Computed values

DD-r2SCANH gives CdZn₃Se₂Te₂ (Pm) (-3.6% biaxial strain in the (010) plane) a calculated bandgap of 1.8 eV. HSE12s predicts that Ca₂Cu₂Ge₂C (C2/m) has a calculated bandgap of 0.0 eV. LDA+U gives potassium indium cobalt oxide (K₂InCoO₄) (Cm) a calculated bandgap of 1.6 eV. DFT-PBEsol gives scandium phosphide (P6₃/mmc) a calculated bandgap of 0.0 eV. When ScP (Fm-3m) is measured, the band gap is 1.1 eV. DFT-r2SCAN gives half-Heusler LuNiSb (F4̄3m) a calculated bandgap of 0.3 eV. HISS predicts that rubidium strontium lead selenide (Rb₂SrPb₂Se₄) (C2/m) has a calculated bandgap of 1.8 eV. HISS predicts that indium gallium germanide (In₂Ga₃Ge) (Pm) has a calculated bandgap of 0.0 eV. DFT-HSE06 predicts that calcium titanium sulfide (Ca₆TiS₈) (Fm3̄m) has a calculated bandgap of 2.6 eV. DFT-HSE06 gives RuIr₂Zn₆Pd₃ intermetallic (Cmmm) a calculated bandgap of 0.0 eV. DFT-HSE06 predicts that Ti3Ru4Pt (Pmmm) has a calculated bandgap of 0.0 eV. DFT-HSE06 gives calcium zirconium selenide (Ca₆ZrSe₈) (Fm3̄m) (+2.4% biaxial strain in the (111) plane) a calculated bandgap of 2.5 eV. DFT-PBEsol gives ordered Mo₀.₇₅W₀.₂₅Ge₂ (Immm) a calculated bandgap of 0.0 eV. DFT (LDA) gives InAl₄SbAs₄ (R3m) a calculated bandgap of 0.7 eV. DFT-HSE06 gives NaSbSe₃ (C2/m) (on the lattice of NaPSe3) a calculated bandgap of 1.4 eV. DFT-r2SCAN predicts that Y3In (P4/mmm) has a calculated bandgap of 0.0 eV. DFT-HSE06 predicts that beryllium hydride (I4̄2d) (-2.4% uniaxial strain along [100]) has a calculated bandgap of 5.8 eV. OFR2 predicts that YAgAl intermetallic (P6̄2m) has a calculated bandgap of 0.0 eV. DFT-PBEsol predicts that Mg₂Y₂Au₂AgZn (P4̄m2) (on the lattice of Mg2Sc2Au2AgZn) has a calculated bandgap of 0.0 eV. DD-RSH-CAM predicts that sodium lithium strontium selenide (NaLi₃Sr₂Se₄) (Cm) has a calculated bandgap of 4.7 eV. DFT-HSE06 gives V₆CN₂ (P3̄1m) a calculated bandgap of 0.0 eV. DFT-PBEsol gives Mo3WO12 (P1) (-1.5% biaxial strain in the (001) plane) a calculated bandgap of 1.6 eV. DFT-HSE06 predicts that TaHfSi₂P₂ (P4mm) (on the lattice of TaNbSi2P2) has a calculated bandgap of 0.0 eV. SCAN predicts that ThSi2-type YSi2 (I41/amd) (+0.5% biaxial strain in the (001) plane) has a calculated bandgap of 0.0 eV. In experiments on unstrained YSi2 (phase not stated), the band gap is 0 eV (metallic, no gap). r2SCAN50+SOC predicts that germanium ditelluride (P4₁2₁2) has a calculated bandgap of 2.7 eV. In experiments on GeTe2 (amorphous), the optical gap is 0.85 eV (film, as-deposited, 100 nm thick, Tauc plot).